DFT results

HfAl2O5 in the amorphous state, reaction Hf-O + H2 → Hf-H + H-O of one molecule with one Hf-O bond, pre-reaction complex at one 1.93 Å bond chosen for a low-energy transition state, attacked Hf bonded to 7 O, leaving O bonded to 2 Hf, Hf–O–Hf angle 150°; r2SCAN+rVV10 (remark: a learned potential made the glass); r(Hf_attacked–O_leaving) 1.94 Å; distance between the attacked Hf and the attacking H of the molecule 2.37 Å; internuclear distance r between the attacking and transferred H atoms of the molecule 0.75 Å; leaving O–transferred H separation 2.08 Å